Calculated properties

WTiSiC₃ [P3m1, #156] / DFT-LDA / average DOS within approximately ±0.4 eV of the Fermi level: 0.392 states/eV per atom